Computed values

| Crystal | Symmetry | System | Method | Remark | Result |
|---|---|---|---|---|---|
| MgHgSe2 (magnesium mercury selenide) | P-4m2, #115 | - | GLLB-SC | - | calculated bandgap 1.59 eV |
| Sr2CuO4 (strontium copper oxide) | I4/mmm, #139 | (001) face, 6.0 Å thick | GGA-PBE | doubtful: it includes the strain energy of another functional's geometry | surface energy γ 0.44 J m⁻² |